{"compound": "substitutional Ti on the Si sublattice at the (211) twin boundary in C11b MoSi2", "system": "one solute atom per 0.85 nm²", "method": "r2SCAN", "remark": "not checked against measurements", "segregation energy at the most stable site, relative to a substitutional site in bulk MoSi2 (negative = favorable segregation) [eV]": -2.22}